Calculated properties

A (112̄0) slab of NiNbP₂ [P6₃/mmc, No. 194] (t_film = 8.4 Å) was studied in HSE12 (remark: doubtful: it includes the strain energy of another functional's geometry), where its E_surf equals 2.06 J/m^2.